bare Mo(110), band of the Mo-F stretch of F bonded to Mo and W (one mode per cell) at the reacting site before the step WF4* → WF3* + F* (earlier: WF6 dissociates at its bond to F, then the fragment gives F to the face), 1.1 nm² cell | GGA-PBEsol (remark: such values missed their lab check in r2SCAN+rVV10) | harmonic wavenumber: 347 cm^-1
β-phase Si3N4 (0001) surface with areal densities of 6.0 NH2/nm² and 6.0 NH/nm², band of the scissor of NH2 bonded to Si (mixed with the scissor of NH2 bonded to Hf; the lower in wavenumber of 2 such; one mode per cell) at the reacting site before the step N-HfCl(NH2)2* + NH3 → N-Hf(NH2)3* + HCl (earlier: HfCl4 binds at N-H and loses Cl as HCl, then NH3 replaces the grafted group's Cl with NH2, releasing HCl (twice)), supercell cross-section 1.5 nm² | rev-vdW-DF2 (remark: such values missed their lab check in r2SCAN+rVV10) | harmonic wavenumber: 1482 cm^-1
Q³ α-cristobalite SiO2(101) surface (4.9 SiOH nm⁻²), band of the antisymmetric deformation of CH3 bonded to N (the lower in wavenumber of 2 such; one mode per cell) at the reacting site before the step O-Hf(NEtMe)(OH)2* + H2O → O-Hf(OH)3* + HNEtMe (earlier: Hf(NEtMe)4 binds at O-H and loses NEtMe as HNEtMe, then H2O replaces the grafted group's NEtMe with OH, releasing HNEtMe (twice)), supercell cross-section 1.6 nm² | GGA-PBEsol (remark: such values missed their lab check in r2SCAN+rVV10) | harmonic wavenumber: 1391 cm^-1
3C-SiC, complex formed by boron incorporated on the carbon sublattice and hydrogen in an interstitial position (B(C)–H(i)), 3C polytype, charge 0, C2v symmetry, local vibrational mode: the 2nd highest of 3, a bend or wag of H across its bond to B | RPBE at r2SCAN's lattice | harmonic wavenumber: 1575 cm^-1
unpassivated Ge(100) reconstructed into asymmetric dimers with p(2×2) periodicity, gain peak (mostly the umbrella of CH3 bonded to N) in the infrared difference spectrum (after less before, reacting groups only, field normal to the surface, 20 cm-1 line width) of the step Hf(NEtMe)4 → Hf(NEtMe)3* + NEtMe*, supercell cross-section 1.3 nm² | r2SCAN+rVV10 (remark: the product may have lower forms) | harmonic wavenumber: 1423 cm^-1
InGaZnO4 (amorphous, surface OH: 6.9 nm⁻²), band of the bend of OH bonded to Ga and In (mixed with the bend of OH bonded to two Zn; the 4th highest in wavenumber of 4 such; 2 modes per cell) at the reacting site before the step O-SiH2(NEt2)* + H2O → O-SiH2(OH)* + HNEt2 (earlier: SiH2(NEt2)2 binds at O-H and loses NEt2 as HNEt2), supercell cross-section 1.2 nm² | r2SCAN+rVV10 (remark: such values missed their lab check in r2SCAN+rVV10; one small patch, and a learned potential made the glass) | intensity-weighted average harmonic wavenumber: 760 cm^-1
bare Ru(0001) surface, band of the C-C stretch of CH bonded to two C (mixed with the bend of CH bonded to two C and Ru; C-C stretch of CH bonded to two C and Ru; one mode per cell) at the reacting site before the step C5H5* + H* → CpH (earlier: CpH dissociates at a bond to H), supercell cross-section 1.0 nm² | r2SCAN+rVV10 (remark: such values missed their lab check in r2SCAN+rVV10) | harmonic wavenumber: 1311 cm^-1 | harmonic frequency with H replaced by D: 1279 cm^-1
bixbyite In2O3 (Ia-3, no. 206), complex formed by nitrogen incorporated on the oxygen sublattice and titanium incorporated on the indium sublattice (NO–TiIn), charge 0, C1 symmetry, local vibrational mode: the 2nd highest of 3, mostly of atoms other than the defect's N, in a phonon gap | PBEsol at r2SCAN's lattice (remark: its lab check passed, but had no case like this; the structure may be metastable in r2SCAN) | harmonic wavenumber: 268 cm^-1